Computed values

Calculations on Rh at the Σ3 (112)[1-10] symmetric tilt grain boundary of bcc Mo (Γ = 1/0.73 atoms/nm²) with GGA-PBEsol (remark: the same calculation in r2SCAN missed its lab check) yield an E_seg at the most favorable segregation site, relative to a substitutional site in bulk Mo (negative if bound) of -0.53 eV.
Calculations on Ge at the coincidence interface of Mo(110) with TiN(001) (most stable interstitial site, one solute atom per 0.84 nm², matched at 12:10 surface cells, rotated by 26.2°, TiN strained by -1.9% and -4.1%) with r²SCAN (remark: not checked against measurements; an idealized interface, with no sites tried inside the TiN) yield an impurity segregation energy with respect to the substitutional position in bulk Mo (negative = attractive) of -1.12 eV.
With r²SCAN, we obtain for Ag-segregated Mo(110)/3C-SiC(111) coincidence interface, Si-terminated (0.84 nm² of interface per solute atom, surface cell ratio 6:5, relative rotation 19.5°, residual SiC strain 2.3% / 0.2%) (remark: not checked against measurements; an idealized interface, with no sites tried inside the SiC) an E_seg at the most favorable segregation site, relative to a substitutional site in bulk Mo (negative if bound) of -0.87 eV.